Calculated properties

compound	symmetry	case	functional	remark	semi-local DFT electron affinity (EA) [eV]	ionization potential (semilocal DFT) [eV]
CaEr2Te4	P2/m	(111) surface	r2SCAN+rVV10	4f levels left out	4.10	4.97
struvite-type RbMgAsO<sub>4</sub>·6H<sub>2</sub>O	-	(110) surface	r2SCAN+rVV10	-	1.90	6.93
K2AgP	Cmcm	(100) surface	r2SCAN+rVV10	-	0.60	2.04
Cu<sub>2</sub>GaBSe<sub>4</sub>	I-4	(110) surface	r2SCAN+rVV10	-	3.62	5.14
melilite-type Ba<sub>2</sub>CdGe<sub>2</sub>O<sub>7</sub>	-	(001) surface	r2SCAN+rVV10	about 2.7 eV more on a face of like energy; a learned potential puts a cut that couldn't be used 0.10 J/m² lower	0.32	3.75
YScO<sub>3</sub> (yttrium orthoscandate)	Pnma	(121) surface	r2SCAN+rVV10	-	1.69	6.76
Cd<sub>2</sub>Sn<sub>2</sub>As<sub>3</sub>P	C2	(001) surface	r2SCAN+rVV10	about 0.4 eV more on a face of like energy	4.57	4.75
MgSnF4	C2	(100) surface	r2SCAN+rVV10	-	2.46	6.32
K4Zr5O12	P-3m1	(10-11) surface	r2SCAN+rVV10	edges about 0.7 eV higher on a face of like energy	2.04	5.65
CdZn<sub>4</sub>Se<sub>4</sub>S	Imm2	(010) surface	r2SCAN+rVV10	-	4.30	6.05
Ca<sub>2</sub>GdRuO<sub>6</sub>	C2/m	(111) surface	r2SCAN+rVV10	about 1.1 eV less on a face of like energy	4.09	5.19
Ag<sub>2</sub>ZnSiTeS<sub>3</sub>	Cm	(110) surface	r2SCAN+rVV10	from the mean of two faces 0.7 eV apart; about 0.6 eV more on a face of like energy	4.27	5.30